{"compound": "initially bare RuAl(110), after adsorbing 4.0 N per nm²", "system": "1.00 nm² cell", "method": "r2SCAN+rVV10", "remark": "from a provisional projection; r2SCAN+rVV10's magnetism here may be an artefact", "initial mean ICOHP of intact Al–Ru backbonds, surface Al later bonded to 1 added N [eV]": -1.89, "final-state average ICOHP of the unbroken back bonds to Ru of surface Al atoms having 1 added N neighbors [eV]": -1.67}
{"compound": "Ru(0001) + 4.0 Br/nm² (adsorbed on the bare surface)", "system": "in-plane supercell area: 0.76 nm2", "method": "r2SCAN+rVV10", "remark": "from a provisional projection", "mean ICOHP of the intact Ru–Ru back bonds before modification, for surface Ru bonded to 1 Br of the added atoms [eV]": -1.57, "avg. ICOHP (Ru–Ru back bonds, intact), after modification, surface Ru bound to 1 added Br [eV]": -1.51}